Within r²SCAN, the (100) facet of calcium tungstate (CaWO4) (space group I41/amd) (outermost layer O, subsurface CaWO2) is found to have a filled surface states above valence top of 0.30 eV and a tensile surface stress averaged over directions of 0.8 N/m.

Within r²SCAN, the (100) surface of Bi2Al4O9 (space group Pbam) (ending in Bi over AlO2) is found to have a filled surface states above valence top of 0.56 eV and a tensile surface stress averaged over directions of 0.0 N/m.

C2H2F3KO4S(101) (space group P21/c) (outermost layer F (out of KHSF), subsurface C (out of COF), a half-occupied layer of F, OF (out of COF), H, C, 2 O, O, KHSF, KHS (out of KHSF) and O) was studied in r2SCAN+rVV10, where its filled surface states above valence top equals 0.23 eV and its tensile surface stress averaged over directions equals 0.1 N/m.

The (11-20) facet of tellurium trioxide (TeO3) (space group R-3c) (outermost layer 2 O, subsurface O) was studied in r²SCAN, where its filled surface states above valence top equals 1.34 eV and its tensile surface stress averaged over directions equals -0.2 N/m.

PbTl2GeS4(30-2) (space group P21/c) (outermost layer TlPbGeS3, subsurface TlS) was studied in r2SCAN+rVV10, where its filled surface states above valence top equals 0.12 eV and its tensile surface stress averaged over directions equals 0.2 N/m.

The (112) surface of LiNO3·3H2O (space group Cmcm) (ending in O (out of NO3H) over H, NO2H (out of NO3H) and H) was studied in r2SCAN+rVV10, where its filled surface states above valence top equals 0.25 eV and its tensile surface stress averaged over directions equals 0.2 N/m.

The (20-1) surface of X2-Lu2SiO5 (space group C2/c) (ending in O over O) was studied in r²SCAN, where its filled surface states above valence top equals 0.11 eV, its empty surface states below conduction bottom equals 0.37 eV and its tensile surface stress averaged over directions equals 2.2 N/m.

Zr2CuNaF11(011) (space group P-1) (outermost layer a half-occupied layer of F, subsurface 2 F) was studied in r²SCAN, where its filled surface states above valence top equals 0.14 eV, its empty surface states below conduction bottom equals 0.28 eV and its tensile surface stress averaged over directions equals 0.2 N/m.

Within r²SCAN, tetragonal strontium molybdate(101) (outermost layer O, subsurface O, Mo and O) is found to have a filled surface states above valence top of 0.68 eV and a tensile surface stress averaged over directions of 0.6 N/m.

Within r²SCAN, Y2SiO7C(100) (space group P-1) (outermost layer O, subsurface 2 O) is found to have a filled surface states above valence top of 0.21 eV, an empty surface states below conduction bottom of 0.13 eV and a tensile surface stress averaged over directions of 2.0 N/m.

V2TbK2RbO8(01-12) (space group P-3m1) (outermost layer O, subsurface KO) was studied in r²SCAN (remark: 4f levels left out), where its filled surface states above valence top equals 0.47 eV and its tensile surface stress averaged over directions equals 0.3 N/m.

weberite strontium pyroantimonate(001) (outermost layer a half-occupied layer of O, subsurface a half-occupied layer of Sr2Sb2, a half-occupied layer of O and O) was studied in r²SCAN, where its filled surface states above valence top equals 1.36 eV, its empty surface states below conduction bottom equals 0.28 eV and its tensile surface stress averaged over directions equals 0.1 N/m.

The (01-12) surface of Sr2Zr7O16 (space group R-3) (ending in O over O, O, Zr and Sr) was studied in r²SCAN, where its filled surface states above valence top equals 0.78 eV, its empty surface states below conduction bottom equals 0.27 eV and its tensile surface stress averaged over directions equals 1.1 N/m.

Within r2SCAN+U, Cr2Ba2CsF11(103) (space group I4/mmm) (outermost layer a half-occupied layer of F, subsurface 2 F) is found to have a filled surface states above valence top of 1.00 eV, an empty surface states below conduction bottom of 1.43 eV and a tensile surface stress averaged over directions of 0.2 N/m.

The (11-1) facet of praseodymium aluminum borate (PrAl3(BO3)4) (space group C2/c) (outermost layer O, subsurface 2 O) was studied in r²SCAN (remark: 4f levels left out), where its filled surface states above valence top equals 0.56 eV and its tensile surface stress averaged over directions equals 3.1 N/m.

The (2-1-16) surface of ScAl(BO3)2 (space group R-3) (ending in O over B, O, O, O, ScAl and O) was studied in r²SCAN, where its filled surface states above valence top equals 0.73 eV and its tensile surface stress averaged over directions equals 1.1 N/m.

Within r²SCAN, GaAlB2O6(01-12) (space group R-3) (outermost layer a half-occupied layer of B2O2, subsurface 2 O) is found to have a filled surface states above valence top of 0.76 eV, an empty surface states below conduction bottom of 0.71 eV and a tensile surface stress averaged over directions of 2.0 N/m.

Within r²SCAN, scheelite hafnium germanate(110) (outermost layer O, subsurface O and HfGe) is found to have a filled surface states above valence top of 1.15 eV and a tensile surface stress averaged over directions of -0.4 N/m.

Ba2Nb6O21Te2(20-1) (space group C2/m) (outermost layer a half-occupied layer of O, subsurface O) was studied in r²SCAN, where its filled surface states above valence top equals 0.28 eV and its tensile surface stress averaged over directions equals 0.0 N/m.

The (01-12) facet of hematite (ferric oxide) (outermost layer O, subsurface Fe) was studied in r2SCAN+U, where its filled surface states above valence top equals 0.18 eV and its tensile surface stress averaged over directions equals 0.4 N/m.

Within r²SCAN, LaP7(011) (space group P21/c) (outermost layer P (out of LaP2), subsurface a half-occupied layer of P, 2 P, LaP (out of LaP2) and 2 P) is found to have a filled surface states above valence top of 0.28 eV and a tensile surface stress averaged over directions of 1.4 N/m.

The (112) surface of alpha-KHF2 (space group I4/mcm) (ending in F over K2H2F2) was studied in r²SCAN, where its filled surface states above valence top equals 0.21 eV and its tensile surface stress averaged over directions equals 0.1 N/m.

Within r²SCAN, Sr6CaSnB6O18(31-42) (space group R-3) (outermost layer Sr (out of Sr3B3O5), subsurface O, a half-occupied layer of O, a half-occupied layer of O, Sr2B3O5 (out of Sr3B3O5) and O) is found to have a filled surface states above valence top of 0.65 eV, an empty surface states below conduction bottom of 0.76 eV and a tensile surface stress averaged over directions of 0.3 N/m.

HfBaSi3O9(0001) (space group P-6c2) (outermost layer a half-occupied layer of BaHf, subsurface 3 O) was studied in r²SCAN, where its filled surface states above valence top equals 0.71 eV, its empty surface states below conduction bottom equals 3.90 eV and its tensile surface stress averaged over directions equals -2.2 N/m.

C9H7BrCuN3O2(103) (space group P-1) (outermost layer 2 H (out of C3H2), subsurface O (out of O2NH), C2NHBr (out of C3N2HBr), a half-occupied layer of C, CN (out of C3N2HBr), ONH (out of O2NH), 3 C (out of C3H2) and CuH) was studied in r2SCAN+rVV10, where its filled surface states above valence top equals 0.20 eV and its tensile surface stress averaged over directions equals 0.0 N/m.

CuSr2F6(001) (space group Cmce) (outermost layer a half-occupied layer of F, subsurface 2 F and Sr2Cu) was studied in r²SCAN, where its filled surface states above valence top equals 0.17 eV and its tensile surface stress averaged over directions equals 1.3 N/m.

Within r²SCAN, the (001) facet of zirconia (ZrO2) (space group P42/nmc) (outermost layer O, subsurface Zr) is found to have a filled surface states above valence top of 0.58 eV and a tensile surface stress averaged over directions of 2.0 N/m.

The (211) facet of potassium ozonide (KO3) (space group I4/mcm) (outermost layer O, subsurface 2 K) was studied in r²SCAN, where its filled surface states above valence top equals 0.33 eV and its tensile surface stress averaged over directions equals 0.1 N/m.

Within r2SCAN+rVV10, TiBa2S4(001) (space group P21/m) (outermost layer Ba, subsurface S) is found to have a filled surface states above valence top of 0.14 eV and a tensile surface stress averaged over directions of 0.3 N/m.

Within r²SCAN, Sr2BaO3(10-12) (space group P-3m1) (outermost layer Sr2BaO3, subsurface Sr2BaO3) is found to have a filled surface states above valence top of 0.24 eV and a tensile surface stress averaged over directions of 1.6 N/m.

Within r²SCAN, the (010) facet of molybdenum trioxide (MoO3) (space group Pc) (outermost layer O, subsurface MoO) is found to have a filled surface states above valence top of 0.43 eV and a tensile surface stress averaged over directions of 0.0 N/m.

The (112) surface of GdNbO4 (space group I41/a) (ending in O over 2 O) was studied in r²SCAN, where its filled surface states above valence top equals 0.31 eV and its tensile surface stress averaged over directions equals 1.0 N/m.